{"compound": "non-polar orthorhombic (Pbcn) HfO2 with Se on 1.56% of the anion sites", "system": "fully relaxed Hf32O63Se supercell", "method": "r²SCAN+rVV10", "Hf effective coordination number": 5.8, "d_mean(Hf), bond length [Å]": 2.085, "O effective coordination number": 2.9, "d_mean(O), bond length [Å]": 2.084, "Se effective coordination number": 3.8, "d_mean(Se), bond length [Å]": 2.553}